Ga2InPAs2 (P3m1, trigonal); MACE-MPA-0 (machine-learned potential); volume 24.7 Å³/atom